Computed values

Within HSE06 on r2SCAN geometries, an O atom (bonded to 2 In and 2 Zn at 2.00 to 2.35 Å) in InGaZnO$_{4}$ (amorphous, low density, 5.24 g/cm³) (defect-free, quenched sample 7) (remark: such values missed their lab check; a learned potential made the glass; the sign means little, as η is near 1) is found to have a ¹⁷O quadrupole coupling constant (C_Q) of -1.69 MHz.